{"formula": "Sr4Mn3Ge3O15", "sg": "No. 176", "xc": "DFT-HSE06", "largest absolute integrated magnetization in any Mn atomic sphere [μ_B]": 3.20}
{"formula": "Tl(NH3)2F", "sg": "C2/c", "xc": "r²SCAN+SOC", "SOC-induced valence-band spin splitting [meV]": 0.00, "valence-band spin-splitting coefficient α [eV Å]": 0.00, "conduction-band spin splitting [meV]": 0.00, "SOC-induced spin-splitting parameter α (conduction band) [eV Å]": 0.00}